Calculated properties

monoclinic Sr6Ge2N in P2_1/c, No. 14 by r²SCAN → band center ε_4s − E_VBM of occupied Ge states -7.01 eV, band center ε_4p − E_VBM of occupied Ge states -0.67 eV, band center ε_2p − E_VBM of occupied N states -1.68 eV
Ba2ZnBiSb in Cmc21, holes by HSE06 with spin–orbit coupling → thermoelectric power at 900 K and a carrier density of 1e+18 cm⁻³ -6 μV K⁻¹
AmN in Fm-3m by r²SCAN → first (lowest) plasmon energy 13.66 eV
SiO2(001) (P4_12_12)/monoclinic LaNbO4(110) stack by r2SCAN+rVV10 → work of separation W_sep 0.88 J m⁻², interfacial dipole 2.30 eV
tetragonal Ba5Ge2Sb in I4/mcm, No. 140 by r²SCAN → average volume per atom 39 Å³/atom
monoclinic C11H10N2O3 in P2_1/m, No. 11 by r2SCAN+rVV10 shifted to the HSE06 gap → constringence 9.4
tetragonal RbAgF3 in I4/mcm, No. 140 by r²SCAN → VLT (10 nm film) 94 %, hyperbolic bandwidth 0.00 eV
tetragonal Nd2AlO3N in I4mm, No. 107 by r²SCAN → NLO coefficient d_powder 7.51 pm/V, d_max for E(2ω) ∥ E(ω) 8.34 pm/V, Miller's rule coefficient Δ 0.082 pm/V